First-principles data

Task: estimate the r²SCAN+rVV10, from the optical spectrum result for ThGeSe (space group I4/mmm, tetragonal) (wavelength: 633, thickness: 10).
Answer: plasma frequency of the conduction electrons 3.54 eV

Q: What does r²SCAN, from the optical spectrum give for magnesium copper tin antimonide (Mg11Cu8Sn5Sb6) (space group C2, monoclinic) (wavelength: 555, thickness: 10)?
A: The plasma frequency of the conduction electrons is 3.20 eV.